Simulation summary

[r2SCAN+rVV10] bare (010) surface of NiSi (space group Pnma, b < a and b < c), surface Ni atom (bonded to 4 Si, and to Xe of the adsorbate; 0.1 Å above the adsorbate-free surface's top heavy atom) beside reacted XeF2 (split into Xe (on Ni) and 2 × F (on Si)), coverage = 0.89/nm2 (remark: the thin slab distorts; the surface is metastable, as it has a lower form; other products may be lower): shortest bond length Ni-Si = 2.21 Å, longest bond length Ni-Si = 2.35 Å, bond length Ni-Xe (to the adsorbate) = 2.91 Å